Sm2Te3 (Pnma) by r2SCAN -> formation enthalpy -1.71 eV atom⁻¹
(NH4)2Mo7S14·2NH3 (Pm, no. 6) by r2SCAN+rVV10 -> formation enthalpy -0.66 eV atom⁻¹
Lu2Sc3O7 (Cm) by r2SCAN -> formation enthalpy -3.67 eV atom⁻¹
Ni2Ir3Ga3 (R-3m, no. 166) by r2SCAN -> formation enthalpy -0.34 eV atom⁻¹